First-principles data

Formula; Space group; Case; Method; Result
B1 ScSe; -; +0.8% uniaxial strain along [111]; PBEsol; "mean density of states in a window of roughly ±0.2 eV centred on E_F 0.589 states/eV per atom; Fermi velocity averaged over the Fermi surface 6.683 10⁵ m/s; strain energy E_s 0.271 meV/atom; uniaxial normal stress (compression negative) 0.547 GPa"
ZrNb2CN2; P3m1; -; r²SCAN; "density 7.709 g/cm^3; average nearest-neighbor distance ⟨d_NN⟩ 2.228 Å; a 3.182 Å; lattice parameter c 7.788 Å; ⟨d_NN⟩ (Zr site, 6-fold coordination) 2.295 Å"
GeSi₂O₆; C222; -; vdW-DF-cx; calculated E_gap 4.72 eV
NiCoPt₂; Cmmm; +1% biaxial strain in the (010) plane; vdW-DF-cx; "mean density of states in a window of roughly ±0.2 eV centred on E_F 1.313 states/eV per atom; Fermi velocity averaged over the Fermi surface 2.894 10⁵ m/s; electron spin polarization in an energy window around E_F -58.42 %; highest spin magnetic moment among all atomic sites 1.808 Bohr magnetons"